Simulation summary

* amorphous InGaZnO4 capped with amorphous Al2O3, Al atom (bonded to 3 O at 1.68 to 1.74 Å and 1 S at 2.21 Å; bonded to the added S; 2.2 Å into the amorphous Al2O3 from the interface) at an O vacancy with added S (charge 0; 0.3 Å into the amorphous Al2O3 from the interface) in a stack: r2SCAN ΔSCF on HSE06 geometries (remark: atoms' shifts narrowly missed their lab check; one small model of the interface; includes a wider rearrangement of the stack; the frozen core made Al's shifts 12% off in test molecules) core-level Al 2p binding-energy shift (relative to the same atom without the defect) -0.33 eV
* amorphous InGa3Zn2O8 capped with amorphous Al2O3, Al atom (bonded to 4 O at 1.73 to 1.86 Å; 1.9 Å from the defect's centre; 0.2 Å into the amorphous InGa3Zn2O8 from the interface) at N on O's site with added H (charge +4; spin moment 2 μB; 0.4 Å into the amorphous InGa3Zn2O8 from the interface) in a stack: r2SCAN ΔSCF on HSE06 geometries (remark: atoms' shifts narrowly missed their lab check; one small model of the interface; the mean of any spin-split line; includes a wider rearrangement of the stack; an unsure alignment; the frozen core made Al's shifts 12% off in test molecules; includes this model's interface dipole) core-level Al 2p binding-energy shift (relative to the mean line inside the amorphous Al2O3 without the defect) 0.22 eV